First-principles data

Q: What does r2SCAN give for BeGa$_2$Si$_2$O$_8$(110) (I4$_1$/acd, tetragonal)?
A: The surface formation energy is 1.40 J/m².

Task: estimate the r2SCAN+D4 result for Sb$_8$Te(10$\bar{1}$2) (P$\bar{3}$m1, trigonal).
Answer: surface formation energy 0.27 J/m²

Q: What does r2SCAN give for W$_2$Mn$_4$Fe$_8$Si$_4$Bi$_5$(100) (Cmmm, orthorhombic)?
A: The surface formation energy is 0.57 J/m².

Q: What does r2SCAN give for the (100) surface of Ni4GeB (Pnma) (no spin)?
A: The surface formation energy is 2.01 J/m².

Q: What does r2SCAN give for Ag$_{35}$Se(0001) (P$\bar{6}$m2, hexagonal)?
A: The surface formation energy is 0.81 J/m².

Task: estimate the r2SCAN result for the (331) surface of Pr4MgNi (F-43m) (no spin).
Answer: surface formation energy 0.96 J/m²

Task: estimate the r2SCAN result for CuGaTeS(010) (Cc, monoclinic).
Answer: surface formation energy 0.39 J/m²

Task: estimate the r2SCAN result for the (01-11) surface of Eu2Pd3Ag14 (R-3m).
Answer: surface formation energy 0.99 J/m²

Task: estimate the r2SCAN result for SrLa$_6$ThZr$_6$N$_{14}$(10$\bar{1}$1) (R$\bar{3}$, rhombohedral).
Answer: surface formation energy 1.09 J/m²

Task: estimate the r2SCAN result for Ti$_3$SnC$_2$ MAX phase(10$\bar{1}$0).
Answer: surface formation energy 1.86 J/m²

Task: estimate the r2SCAN result for K$_4$SnSe$_4$(011) (Pnma, orthorhombic).
Answer: surface formation energy 0.20 J/m²

Task: estimate the r2SCAN result for ZnSiN$_2$(100) (P$\bar{4}$m2, tetragonal).
Answer: surface formation energy 2.48 J/m²

Task: estimate the r2SCAN result for ErPt$_2$ Laves phase(111).
Answer: surface formation energy 1.67 J/m²

Task: estimate the r2SCAN result for Ti$_3$O(201) (Pmma, orthorhombic).
Answer: surface formation energy 2.38 J/m²

Task: estimate the r2SCAN result for InNb$_2$MoO$_6$(100) (Amm2, orthorhombic).
Answer: surface formation energy 0.09 J/m²

Task: estimate the r2SCAN+rVV10 result for MnSn$_3$O$_8$(112) (Cmmm, orthorhombic).
Answer: surface formation energy 1.87 J/m²